Within r2SCAN with semicore states, an In atom (bonded to 5 O at 2.01 to 2.26 Å) in amorphous In-Ga-Zn-O (In:Ga:Zn = 3:1:2) (defect-free, quenched sample 4) (remark: such values missed their lab check, which had only other elements; a learned potential made the glass) is found to have a ¹¹⁵In quadrupolar coupling constant C_Q of -409 MHz.

Within DFT-r2SCAN, an In atom (bonded to 6 O at 2.07 to 2.33 Å) in amorphous In-Ga-Zn-O (In:Ga:Zn = 1:1:4) (defect-free, quenched sample 4) (remark: such values missed their lab check, which had only other elements; a learned potential made the glass) is found to have a ¹¹⁵In quadrupolar coupling constant C_Q of 87 MHz and an asymmetry parameter η of the electric field gradient tensor of 0.21.

An In atom (bonded to 5 O; 2.61 Å from the defect) at an O vacancy holding two H (charge +2; as one H on metal and a hydroxyl; the missing O was bonded to 3 In and 1 Ga; nearest metals Ga at 1.7 Å, In at 2.3 Å, In at 2.6 Å, In at 2.9 Å and In at 3.3 Å) in amorphous In-Ga-Zn-O (In:Ga:Zn = 3:1:1) was studied in LAK on r2SCAN geometries (remark: such values missed their lab check, which had only other elements; a learned potential made the glass), where its ¹¹⁵In quadrupolar coupling constant C_Q equals -288 MHz.

An In atom (bonded to 5 O; 3.31 Å from the defect) at an O vacancy (charge +2; the missing O was bonded to 1 In, 1 Ga and 1 Zn; nearest metals Zn at 2.0 Å, In at 2.3 Å, Ga at 2.5 Å, Zn at 3.1 Å and In at 3.3 Å) in a-InGaZnO₄ obtained at a quenching rate of 270 K ps⁻¹ was studied in DFT-r2SCAN (remark: such values missed their lab check, which had only other elements; a learned potential made the glass; the sign means little, as η is near 1), where its ¹¹⁵In quadrupolar coupling constant C_Q equals -155 MHz and its asymmetry parameter η of the electric field gradient tensor equals 0.93.

Within DFT-r2SCAN, an In atom (bonded to 6 O; 3.51 Å from the defect) at an O vacancy holding two H (charge 0; as two H on metals; the missing O was bonded to 1 In, 1 Ga and 1 Zn; nearest metals Zn at 1.9 Å, Ga at 1.9 Å, In at 2.3 Å, Zn at 3.4 Å and Zn at 3.5 Å) in amorphous In-Ga-Zn-O (In:Ga:Zn = 5:1:6) (remark: such values missed their lab check, which had only other elements; a learned potential made the glass) is found to have a ¹¹⁵In quadrupolar coupling constant C_Q of 234 MHz and an asymmetry parameter η of the electric field gradient tensor of 0.44.

Within HSE06 on r2SCAN geometries, an In atom (bonded to 4 O; to 5 O without the defect; 2.61 Å from the defect) at an O vacancy (charge 0; the missing O was bonded to 2 In and 1 Ga; nearest metals Ga at 1.6 Å, In at 2.2 Å, In at 2.6 Å, Ga at 3.0 Å and In at 3.6 Å) in amorphous In-Ga oxide (In:Ga = 3:1) (remark: such values missed their lab check, which had only other elements; a learned potential made the glass) is found to have a ¹¹⁵In quadrupolar coupling constant C_Q of -341 MHz.

An In atom (bonded to 5 O at 2.06 to 2.23 Å) in amorphous In-Ga-Zn oxide (In:Ga:Zn = 2:2:1) (defect-free, quenched sample 4) was studied in DFT-r2SCAN (remark: such values missed their lab check, which had only other elements; a learned potential made the glass; the sign means little, as η is near 1), where its ¹¹⁵In quadrupolar coupling constant C_Q equals -152 MHz and its asymmetry parameter η of the electric field gradient tensor equals 0.98.

An In atom (with a share of the trapped electrons; neighbours O at 2.19, 2.20, 2.23 and 2.25 Å; nearest metal In at 2.89 Å; 4.91 Å from the defect) at interstitial H (charge -1; as a hydroxyl; nearest metals Ga at 2.4 Å, Ga at 2.7 Å, In at 2.7 Å, Ga at 2.8 Å and Ga at 3.1 Å) in amorphous In-Ga-Zn-O (In:Ga:Zn = 2:1:1) was studied in LAK on r2SCAN geometries (remark: such values missed their lab check, which had only other elements; a learned potential made the glass; the structure isn't a minimum in HSE06; it may ionize in a larger cell; metals trap two of the electrons, and in HSE06 such forms are almost never as stable as charge +1), where its ¹¹⁵In quadrupolar coupling constant C_Q equals -231 MHz and its asymmetry parameter η of the electric field gradient tensor equals 0.86.

Within HSE06 on r2SCAN geometries, an In atom (bonded to 6 O; 3.82 Å from the defect) at an O vacancy holding one H (charge +1; as H on metal; the missing O was bonded to 3 In; nearest metals In at 2.1 Å, In at 2.3 Å, In at 3.1 Å, In at 3.7 Å and In at 3.9 Å) in amorphous In₂O₃ (remark: such values missed their lab check, which had only other elements; a learned potential made the glass; includes a lasting rearrangement of the glass) is found to have a ¹¹⁵In quadrupolar coupling constant C_Q of -174 MHz.

An In atom (bonded to 5 O at 2.10 to 2.18 Å) (the 3rd highest in coupling of 3 such) in amorphous In-Ga-Zn-O (In:Ga:Zn = 10:1:1) (defect-free, quenched sample 2) was studied in DFT-r2SCAN (remark: such values missed their lab check, which had only other elements; a learned potential made the glass), where its ¹¹⁵In quadrupolar coupling constant C_Q equals 160 MHz and its asymmetry parameter η of the electric field gradient tensor equals 0.40.

An In atom (bonded to 7 O at 2.11 to 2.64 Å) in amorphous InGaO_x (In/Ga = 2/1) (defect-free, quenched sample 2) was studied in LAK on r2SCAN geometries (remark: such values missed their lab check, which had only other elements; a learned potential made the glass), where its ¹¹⁵In quadrupolar coupling constant C_Q equals -174 MHz.

Within DFT-r2SCAN, an In atom (neighbours O at 2.11, 2.18, 2.18, 2.39, 2.40 and 2.44 Å; nearest metal Zn at 3.06 Å; 2.57 Å from the defect) at an O vacancy (charge +2; the missing O was bonded to 2 In, 1 Ga and 1 Zn; nearest metals Ga at 2.1 Å, Zn at 2.4 Å, In at 2.4 Å, In at 2.6 Å and Ga at 3.2 Å) in amorphous In-Ga-Zn-O (In:Ga:Zn = 2:1:2) (remark: such values missed their lab check, which had only other elements; a learned potential made the glass) is found to have a ¹¹⁵In quadrupolar coupling constant C_Q of -270 MHz and an asymmetry parameter η of the electric field gradient tensor of 0.70.

An In atom (bonded to 6 O at 2.07 to 2.46 Å) in amorphous InZnO_x (In/Zn = 1/2) (defect-free, quenched sample 2) was studied in DFT-r2SCAN (remark: such values missed their lab check, which had only other elements; a learned potential made the glass), where its ¹¹⁵In quadrupolar coupling constant C_Q equals -219 MHz and its asymmetry parameter η of the electric field gradient tensor equals 0.79.

Within HSE06 on r2SCAN geometries, an In atom (bonded to 6 O; 3.90 Å from the defect) at interstitial H (charge +1; as a hydroxyl; nearest metals Zn at 2.4 Å, Zn at 2.6 Å, In at 2.6 Å, In at 2.8 Å and In at 3.0 Å) in amorphous InZnO_x (In/Zn = 1/1) (remark: such values missed their lab check, which had only other elements; a learned potential made the glass) is found to have a ¹¹⁵In quadrupolar coupling constant C_Q of 125 MHz.

Within HSE06 on r2SCAN geometries, an In atom (bonded to 6 O at 2.07 to 2.22 Å) in amorphous InGaO_x (In/Ga = 1/1) (defect-free, quenched sample 3) (remark: such values missed their lab check, which had only other elements; a learned potential made the glass) is found to have a ¹¹⁵In quadrupolar coupling constant C_Q of 168 MHz.

An In atom (bonded to 6 O at 2.10 to 2.44 Å) in amorphous In-Ga-Zn-O (In:Ga:Zn = 2:1:3) (defect-free, quenched sample 1) was studied in r2SCAN with semicore states (remark: such values missed their lab check, which had only other elements; a learned potential made the glass), where its ¹¹⁵In quadrupolar coupling constant C_Q equals 388 MHz.

An In atom (bonded to 5 O at 2.05 to 2.19 Å) in amorphous In-Ga-Zn oxide (In:Ga:Zn = 1:3:6) (defect-free, quenched sample 3) was studied in LAK on r2SCAN geometries (remark: such values missed their lab check, which had only other elements; a learned potential made the glass), where its ¹¹⁵In quadrupolar coupling constant C_Q equals -135 MHz.

An In atom (with a share of the trapped electrons; neighbours O at 2.06, 2.21 and 2.24 Å; nearest metal In at 2.84 Å; 4.22 Å from the defect) at interstitial H (charge -1; as a hydroxyl; nearest metals Zn at 2.4 Å, In at 2.6 Å, In at 2.6 Å, In at 3.0 Å and In at 3.0 Å) in amorphous In-Ga-Zn-O (In:Ga:Zn = 4:2:3) was studied in HSE06 on r2SCAN geometries (remark: such values missed their lab check, which had only other elements; a learned potential made the glass; it may ionize in a larger cell; metals trap two of the electrons, and in HSE06 such forms are almost never as stable as charge +1; includes a lasting rearrangement of the glass), where its ¹¹⁵In quadrupolar coupling constant C_Q equals -411 MHz and its asymmetry parameter η of the electric field gradient tensor equals 0.68.

Within DFT-r2SCAN, an In atom (bonded to 6 O at 2.06 to 2.54 Å) in amorphous In-Ga-Zn oxide (In:Ga:Zn = 4:1:1) (defect-free, quenched sample 1) (remark: such values missed their lab check, which had only other elements; a learned potential made the glass) is found to have a ¹¹⁵In quadrupolar coupling constant C_Q of -206 MHz and an asymmetry parameter η of the electric field gradient tensor of 0.22.

An In atom (bonded to 5 O; 3.08 Å from the defect) at an O vacancy (charge 0; the missing O was bonded to 3 Ga; nearest metals Ga at 1.5 Å, Ga at 1.6 Å, Ga at 2.3 Å, In at 3.1 Å and Ga at 3.4 Å) in amorphous In-Ga oxide (In:Ga = 1:5) was studied in LAK on r2SCAN geometries (remark: such values missed their lab check, which had only other elements; a learned potential made the glass), where its ¹¹⁵In quadrupolar coupling constant C_Q equals -191 MHz.

An In atom (bonded to 5 O at 2.12 to 2.15 Å) in amorphous In-Zn oxide (In:Zn = 2:1) (defect-free, quenched sample 2) was studied in DFT-r2SCAN (remark: such values missed their lab check, which had only other elements; a learned potential made the glass), where its ¹¹⁵In quadrupolar coupling constant C_Q equals -115 MHz and its asymmetry parameter η of the electric field gradient tensor equals 0.77.

An In atom (bonded to 6 O at 2.15 to 2.25 Å) in amorphous InZnO_x (In/Zn = 5/1) (defect-free, quenched sample 2) was studied in HSE06 on r2SCAN geometries (remark: such values missed their lab check, which had only other elements; a learned potential made the glass), where its ¹¹⁵In quadrupolar coupling constant C_Q equals 131 MHz.